At the r2SCAN on r2SCAN+rVV10 geometries level, a surface Co atom (bonded to 9 Co, and to Cl and Mo of the adsorbate; level with the adsorbate-free surface's top heavy atom; one of 4 alike) beside reacted MoCl5 (split into Cl4Mo (on Co) and Cl (on Co)) on uncovered (0001) face of cobalt (θ = 1.19 nm⁻²) (remark: other products may be lower) shows an initial-state Bader charge of Co (no core hole) of 0.17 e, a Co Bader charge (core-hole state, incl. hole charge) of 0.03 e, a ground-state μ_spin(Co) of 1.91 Bohr magnetons, a Co local spin moment in the core-ionized state of 0.52 Bohr magnetons and a range (max − min) of Co 2p3/2 shifts over like atoms in the initial-state approximation of 0.05 eV.